| compound | case | theory | remark | ΔΔE_TS (covered − clean, each vs. gas phase) [eV] |
|---|---|---|---|---|
| the reaction SiH2Cl2* → SiHCl2* + H* on Co/Si-terminated CoSi(100) precovered with 1.9 (EtCp) per nm² | 1.56 nm² cell | r2SCAN+rVV10//rev-vdW-DF2 | the same calculation in rev-vdW-DF2 missed its lab check on clean surfaces' barriers; the slab's lower magnetic state isn't used; the clean surface's value is doubtful; the clean surface's cell may differ in width | -0.16 |
| reaction NiCl2* + Si* → NiCl* + SiCl* on Ni/Si-terminated NiSi(111) precovered with 2.6 Si per nm² | supercell area of 1.16 nm² | optB88-vdW//rev-vdW-DF2 | the same calculation in rev-vdW-DF2 missed its lab check on clean surfaces' barriers | 1.13 |
| the reaction HCOOH* → CHOH* + O* on Mo(321) precovered with 9.0 CO per nm² | 1.11 nm² cell | r2SCAN+rVV10//rev-vdW-DF2 | the same calculation in rev-vdW-DF2 missed its lab check on clean surfaces' barriers; the layer has a lower arrangement that the search missed; the barrier may be too high, as the path starts above the reactants' lowest state; the layer rearranges into a higher form than its reference, and a lower one may exist; the search may have missed a lower arrangement of the layer | 0.95 |
| the reaction Pt(CH3)3(Cp)* → Pt(cyclo[CCHCHCHCH])(CH3)3* + H* on Si-terminated PtSi(011) (axes b < a < c) precovered with 3.8 CH3 per nm² | 1.58 nm² cell | RPBE//rev-vdW-DF2 | it binds differently on the clean surface | 0.43 |
| elementary step Al(CH3)3* → Al(CH3)2* + CH3* on the Al/Rh termination of RhAl(110) in the presence of 15.8 preadsorbed Rh atoms/nm² | supercell area of 1.01 nm² | RPBE//rev-vdW-DF2 | only an estimate, as no saddle converged; the clean surface's value is doubtful; further bonds break past the saddle | -0.80 |
| reaction Ti(CH3CH(CH3)O)4* → Ti(CH3CH(CH3)O)3(CH3C(CH3)O)* + H* on Si-terminated C54-TiSi2(111) precovered with 7.7 Cl per nm² | supercell area of 1.82 nm² | r2SCAN+rVV10//rev-vdW-DF2 | the same calculation in rev-vdW-DF2 missed its lab check on clean surfaces' barriers; the surface itself rearranges; the layer rearranges into a higher form than its reference, and a lower one may exist; may include a further rebuilding of the surface; it binds differently on the clean surface | 1.51 |
| reaction Ti(N(CH3)2)2Cl2* → Ti(CH3NCH2)(N(CH3)2)Cl2* + H* on Al-terminated Al3Ti(110) precovered with 5.0 C2H5 per nm² | supercell area of 1.4 nm² | rev-vdW-DF2 | this method missed its lab check on clean surfaces' barriers; the barrier may be too high, as the path starts above the reactants' lowest state; the program warned about an electronic state; the layer rearranges into a higher form than its reference, and a lower one may exist; it binds differently on the clean surface | 2.24 |
| OH* → H* + O* on O-precovered Ir(211) (9.1 O atoms/nm²) | supercell area of 1.09 nm² | optB88-vdW//rev-vdW-DF2 | the same calculation in rev-vdW-DF2 missed its lab check on clean surfaces' barriers; the layer has a lower arrangement that the search missed; the layer rearranges into a higher form than its reference, and a lower one may exist; the search may have missed a lower arrangement of the layer | 1.17 |
| decomposition of adsorbed Rh(Me-amd)(CO)2 into Rh(CH3NC(CH3)NCH2)(CO)2* plus H* on rhodium ((111) facet) preloaded with 10.2 O per square nanometre | 1.57 nm² cell, Me-amd: N,N'-dimethylacetamidinate | rev-vdW-DF2 | this method missed its lab check on clean surfaces' barriers; it binds differently on the clean surface | 1.86 |
| SiHCl3* → SiCl3* + H* over Si-terminated CoSi2(111) in the presence of 0.7 iPr-DAD per nm² | 1.49 nm² cell, iPr-dad: 1,4-diisopropyl-1,4-diazabutadiene | r2SCAN+rVV10//rev-vdW-DF2 | the same calculation in rev-vdW-DF2 missed its lab check on clean surfaces' barriers; DFT didn't follow the whole path; the clean surface's cell may differ in width | -0.31 |
| reaction Al(CH3CH(CH2)CH3)3* → Al(CH3CH(CH2)CH3)2* + CH3CH(CH2)CH3* on Al/Ni-terminated NiAl(110) precovered with 1.8 dmap per nm² | 1.64 nm² cell, dmap: 1-dimethylamino-2-propoxide | RPBE//rev-vdW-DF2 | the layer rearranges into a higher form than its reference, and a lower one may exist; the search may have missed a lower arrangement of the layer; it binds differently on the clean surface | 1.99 |
| the reaction Ru(C6H6)(chd)* → Ru(chd)* + C6H6* on Al-terminated RuAl(100) precovered with 1.2 chd per nm² | 1.61 nm² cell, chd: 1,3-cyclohexadiene | r2SCAN+rVV10//rev-vdW-DF2 | the same calculation in rev-vdW-DF2 missed its lab check on clean surfaces' barriers; DFT didn't follow the whole path; the clean surface's value is doubtful; it binds differently on the clean surface | -0.38 |
| SiH2Cl2* → SiHCl2* + H* step on Ni-terminated δ-Ni2Si(100), indexed with b < a < c, at an Si precoverage of 13.4 nm⁻² | supercell area of 1.05 nm² | optB88-vdW//rev-vdW-DF2 | the same calculation in rev-vdW-DF2 missed its lab check on clean surfaces' barriers; the surface itself rearranges; it binds differently on the clean surface | 1.82 |
| the reaction SiH3N(CH3)2* → N(CH3)2* + SiH3* on Si-terminated TaSi2(10-12) precovered with 7.9 CH3O per nm² | 1.53 nm² cell | optB88-vdW//rev-vdW-DF2 | the same calculation in rev-vdW-DF2 missed its lab check on clean surfaces' barriers; the layer has a lower arrangement that the search missed; the surface itself rearranges; counts from the reactant's rearranged layer; the top may be too high, as its layer is in a higher form than the reactant's; the search may have missed a lower arrangement of the layer; may include a further rebuilding of the surface; only an estimate, as no saddle converged; it binds differently on the clean surface | 2.30 |
| HCl* decomposition into Cl* and H* on the Si-terminated (10-12) surface of NbSi2 precovered with 3.9 SiCl species per nm² | supercell area of 1.53 nm² | RPBE//rev-vdW-DF2 | the clean surface's value is doubtful | 0.38 |
| reaction AlCl3* → AlCl2* + Cl* on Al/Ir-terminated IrAl(110) precovered with 7.8 Cl per nm² | supercell area of 1.02 nm² | RPBE//rev-vdW-DF2 | the layer rearranges into a higher form than its reference, and a lower one may exist; only an estimate, as no saddle converged; the clean surface's value is doubtful | 3.76 |
| reaction CHC* → CH* + C* on Ru/Si-terminated CsCl-type RuSi(110) precovered with 14.4 Si per nm² | supercell area of 0.97 nm² | r2SCAN+rVV10//rev-vdW-DF2 | the same calculation in rev-vdW-DF2 missed its lab check on clean surfaces' barriers; the surface itself rearranges | 0.20 |
| reaction SiH3CH3* → SiH2CH3* + H* on Si-terminated MnP-type RhSi(011) (axes b < a < c) precovered with 4.4 CH2CHCH2 per nm² | supercell area of 1.58 nm² | optB88-vdW//rev-vdW-DF2 | the same calculation in rev-vdW-DF2 missed its lab check on clean surfaces' barriers; the barrier may be too high, as the path starts above the reactants' lowest state; the saddle is mainly another motion than the bond's breaking; it binds differently on the clean surface | 0.97 |
| elementary step CH3CH2OH* → CH2CH2OH* + H* on the Ru(0001) surface precovered by 3.1 Me-amd nm⁻² | 1.59 nm² cell, Me-amd: N,N'-dimethylacetamidinate | RPBE//rev-vdW-DF2 | it binds differently on the clean surface; the clean surface's cell may differ in width | 1.76 |
| the reaction Si2Cl6* → SiCl2SiCl3* + Cl* on Si-terminated NiSi2(111) precovered with 15.6 Si per nm² | 1.15 nm² cell | optB88-vdW//rev-vdW-DF2 | the same calculation in rev-vdW-DF2 missed its lab check on clean surfaces' barriers; it binds differently on the clean surface | 0.01 |
| reaction Cu(P(CH3)3)(acac)* → Cu(acac)* + P(CH3)3* on Al-terminated θ-CuAl2(001) precovered with 16.4 H per nm² | 1.83 nm² cell, acac: acetylacetonate | optB88-vdW//rev-vdW-DF2 | the same calculation in rev-vdW-DF2 missed its lab check on clean surfaces' barriers; the saddle has no imaginary mode on a rigid slab; the surface itself rearranges; the layer rearranges into a higher form than its reference, and a lower one may exist; may include a further rebuilding of the surface; the clean surface's value is doubtful | 2.06 |
| reaction ScCp2Cl* → Sc(cyclo[CCHCHCHCH])CpCl* + H* on Al/Sc-terminated Al3Sc(111) precovered with 15.3 Al per nm² | supercell area of 2.03 nm² | RPBE//rev-vdW-DF2 | the surface itself rearranges; it binds differently on the clean surface | 0.10 |
| IrF6* scission to IrF5* + F* on Si-terminated IrSi (011) (axis convention b < a < c) precovered by 19.1 Ir nm⁻² | supercell area of 1.57 nm² | rev-vdW-DF2 | this method missed its lab check on clean surfaces' barriers; the surface itself rearranges; it binds differently on the clean surface; the clean surface's value is doubtful | 1.88 |
| Mo3Si(110) surface reaction N(CH3)2* → CH3NCH2* + H* (Si-terminated slab, 11.8 at./nm² of preadsorbed Si) | supercell area of 1.35 nm² | RPBE//rev-vdW-DF2 | the barrier may be too low, as DFT didn't follow the whole path | 0.08 |